* surface reaction CH3NCH_ads → CH3N_ads + CH_ads at the Al/Co-terminated (110) surface of CoAl: r2SCAN+rVV10//rev-vdW-DF2 (remark: not checked against measurements; the slab's lower magnetic state isn't used) ΔE_rxn (species adsorbed separately) -0.20 eV
* the reaction RhCl(PF3)* → RhCl* + PF3* on Rh(111) precovered with 4.0 CO per nm², 1.01 nm² cell: r2SCAN+rVV10//rev-vdW-DF2 (remark: this method puts whole depositions too far uphill; the slab's lower magnetic state isn't used) ΔE_rxn (species adsorbed separately) -0.07 eV
* the reaction CHCCH* → CHC* + CH* on Cu(111): optB88-vdW//rev-vdW-DF2 (remark: not checked against measurements) ΔE_rxn (species adsorbed separately) 1.11 eV
* reaction MoCp(CO)2(NO)* → MoCp(CO)(NO)* + CO* on Mo(111): r2SCAN+rVV10//rev-vdW-DF2 (remark: this method puts whole depositions too far uphill) ΔE_rxn (species adsorbed separately) -0.21 eV
* cleavage of hydrogen from surface-bound CH2CHCHCH, with CHCHCHCH and H both staying adsorbed, on θ-CuAl2(001) terminated by aluminum: RPBE//rev-vdW-DF2 (remark: not checked against measurements) ΔE_rxn (species adsorbed separately) 0.64 eV
* the reaction Rh(cyclo[CCHCHCHCH])(C2H4)2* → Rh(C2H4)2* + cyclo[CCHCHCHCH]* on Si-terminated MnP-type RhSi(011) (axes b < a < c): r2SCAN+rVV10//rev-vdW-DF2 (remark: this method puts whole depositions too far uphill) ΔE_rxn (species adsorbed separately) -0.46 eV
* Cu2O(100) with 5.6×10¹⁴ cm⁻² bridging OH (copper native oxide model), reaction O-H* + RuCp2 → O-Ru(C5H5)* + CpH (RuCp2 = bis(cyclopentadienyl)ruthenium), 1.43 nm² supercell: rev-vdW-DF2//r2SCAN+rVV10 (remark: not checked against measurements) ΔE_rxn (separated reactants → adsorbed products) 0.70 eV, overall reaction energy, separated reactants to separated products 1.42 eV, product desorption energy 0.72 eV
* amorphous Si36N22C28H54 (SiCN:H, [H] = 39 at.%), reaction Si-CH3 + H2 → Si-H + CH4 of one molecule with one Si-CH3 bond, attack on Si bonded to 2 N and 2 C, cleaving one typical 1.87 Å bond to C that carries 3 H and 1 Si, at 107°, 111° and 115° to that bond: PBE0-D3(BJ) on r2SCAN+rVV10 geometries (remark: the same calculation in r2SCAN+rVV10 missed its lab check on reaction energies; the glass is a bond-switching model) energy change on reaction (starting from the free gas and the empty glass, by-product lost to the gas phase, negative if energetically favoured) -0.20 eV
* reaction Mo(N(CH3)2)* → Mo* + N(CH3)2* on Mo/N-terminated β-Mo2N(001): optB88-vdW//rev-vdW-DF2 (remark: this method puts whole depositions too far uphill) ΔE_rxn (species adsorbed separately) 0.55 eV
* Si0.5Ge0.5(100)-(2×1), with one F on each dimer atom, etch step (*Ge)SiF3 + *Ge-F → *Ge + *Ge + SiF4(g) (SiF4 leaving, with a neighbour's F; once the site has reacted with 2 F2), at a site where one Si atom starts bonded to F at 1.56, F at 1.59, F at 1.59, Ge at 2.36 Å, 1.22 nm² cell: r2SCAN+rVV10 (remark: not checked against measurements; one random arrangement of the alloy) reaction energy with the adsorbed products as the final state -0.72 eV
* reaction Ir(MeCp)(chd)* + O* → Ir(cyclo[C(CH2)CHCHCHCH])(chd)* + OH* on Ir(211), chd: 1,3-cyclohexadiene: rev-vdW-DF2 (remark: this method puts whole depositions too far uphill; a pose with a barely broken bond is lower) ΔE_rxn (species adsorbed separately) -0.85 eV
* the reaction CHCN* → CH* + CN* on Co(0001): r2SCAN+rVV10//rev-vdW-DF2 (remark: not checked against measurements) ΔE_rxn (species adsorbed separately) -0.04 eV